Within PET-OMat-S (machine-learned potential), the YSc$_4$N$_5$(100) surface (C2/m) (slab thickness = 4.7 Å) is found to have a surface energy of 2.86 J/m2.

the TiGeSi(010) surface (P2$_1$/c) (slab thickness = 9.8 Å) was studied in GGA-PBE (remark: doubtful: it includes the strain energy of another functional's geometry), where its surface energy equals 1.74 J/m2.

Within GGA-PBEsol, the ReMoS$_2$Te$_2$(110) surface (Imm2) (slab thickness = 5.0 Å) is found to have a surface energy of 0.63 J/m2.

the CrNbGe(10$\bar{1}$0) surface (P$\bar{6}$2m) (slab thickness = 17.4 Å) was studied in GGA-PBEsol (remark: doubtful), where its surface energy equals 2.76 J/m2.

Within PBE+D3, the Al$_3$AsSb$_2$(010) surface (Imm2) (slab thickness = 12.7 Å) (remark: doubtful: it includes the strain energy of another functional's geometry) is found to have a surface energy of 0.71 J/m2.

the BiY$_2$O$_2$(101) surface (I4/mmm) (slab thickness = 11.1 Å) was studied in GGA-PBE (remark: doubtful: it includes the strain energy of another functional's geometry), where its surface energy equals 0.86 J/m2.

Within PET-OMAD-S (machine-learned potential), the NbTa$_2$N$_3$(10$\bar{1}$0) surface (P$\bar{6}$2m) (slab thickness = 17.7 Å) is found to have a surface energy of 3.14 J/m2.

Within PBE+D4, the Ca$_2$BaS$_3$(11$\bar{2}$0) surface (P$\bar{3}$m1) (slab thickness = 4.1 Å) (remark: doubtful: it includes the strain energy of another functional's geometry) is found to have a surface energy of 0.70 J/m2.

The (010) surface of CoPdNi2 (C2/m) (5.2 Å film) was studied in EAM (force field), where its surface energy equals 1.93 J/m2.

Within rSCAN, the ZnHg$_2$Cd$_2$S$_5$(100) surface (Imm2) (slab thickness = 8.1 Å) (remark: doubtful: it includes the strain energy of another functional's geometry) is found to have a surface energy of 0.36 J/m2.

Within GGA-PBE, the (010) surface of CsRbAu2Se2 (Amm2) (10.8 Å film) is found to have a surface energy of 0.14 J/m2.

Within SevenNet-0 (machine-learned potential), the NiCoGeSi(100) surface (P2$_1$) (slab thickness = 13.7 Å) is found to have a surface energy of 0.93 J/m2.

the ordered Mg$_{0.25}$Zn$_{0.75}$O(010) surface (Amm2) (slab thickness = 4.0 Å) was studied in GGA-PBE, where its surface energy equals 2.61 J/m2.

The (010) surface of Ga2AlAs3 (Imm2) (12.1 Å film) was studied in LDA (remark: doubtful: it includes the strain energy of another functional's geometry), where its surface energy equals 0.78 J/m2.

Within revPBE, the BiTl$_2$K(110) surface (Fm$\bar{3}$m) (slab thickness = 11.5 Å) (remark: doubtful: it includes the strain energy of another functional's geometry) is found to have a surface energy of 0.13 J/m2.

When Sn (I41/amd) is measured, the mean surface energy is 0.68 J/m² (polycrystal). Within RPBE, the (110) surface plane of white tin (tin) (slab thickness = 8.2 Å) is found to have a surface energy of 0.41 J/m2.

The (110) surface of chalcopyrite CuGaSe2 (I-42d) (8.0 Å film) was studied in LDA (remark: doubtful: it includes the strain energy of another functional's geometry), where its surface energy equals 0.55 J/m2.

Within BLYP, the ordered Ba$_{0.5}$Ca$_{0.5}$Si$_2$(110) surface (C222$_1$) (slab thickness = 6.5 Å) (remark: doubtful: it includes the strain energy of another functional's geometry) is found to have a surface energy of 0.36 J/m2.

Within SevenNet-0 (machine-learned potential), the HFeSe$_2$(100) surface (Pnma) (slab thickness = 11.9 Å) is found to have a surface energy of 0.19 J/m2.

The (001) surface of ZrSi2 (Fddd) (4.5 Å film) was studied in GGA-PBE (remark: doubtful: it includes the strain energy of another functional's geometry), where its surface energy equals 1.65 J/m2.

The (11-20) surface of TiNiSi4 (R-3m) (7.3 Å film) was studied in GGA-PBE (remark: doubtful: it includes the strain energy of another functional's geometry), where its surface energy equals 1.41 J/m2.

Within GGA-PBEsol, the (101) surface of Zr2Fe (I4/mcm) (8.3 Å film) is found to have a surface energy of 2.01 J/m2.

Within GGA-PBE, the Au$_2$Mn(110) surface (I4/mmm) (slab thickness = 11.8 Å) (remark: doubtful: it includes the strain energy of another functional's geometry) is found to have a surface energy of 1.25 J/m2.

Within r²SCAN, the monoclinic silver(II) oxide(001) surface (slab thickness = 10.7 Å) is found to have a surface energy of 1.03 J/m2.